Calculated properties

Formula	Case	Theory	Remark	In 1s binding energy shift in the initial-state approximation, relative to the In mean in the pristine film [eV]	In 1s BE shift (initial state only, same atom, defective minus pristine) [eV]
low-density amorphous structure of InGaZnO4 at 5.24 grams per cubic centimetre	In atom (bonded to 6 O; 3.61 Å from the defect) at interstitial H (charge -1; as a hydroxyl; nearest metals Ga at 2.3 Å, Zn at 2.6 Å, Ga at 2.7 Å, Ga at 3.0 Å and In at 3.6 Å)	r2SCAN meta-GGA	not checked against measurements; a learned potential made the glass; metals trap two of the electrons, and in HSE06 such forms are almost never as stable as charge +1; without the cell's charged background, about 0.2 eV higher per unit of positive charge; with the core hole its sign may differ	0.49	0.45